PET-MAD-S 1.6 (machine-learned potential) gives Pb2OPo in P4/nmm a volume of 28.7 Å³/atom.
GGA-PBEsol predicts that the Si_C defect in eitelite MgNa2C2O6 (1 in 8) has a substitution energy of -2.00 eV.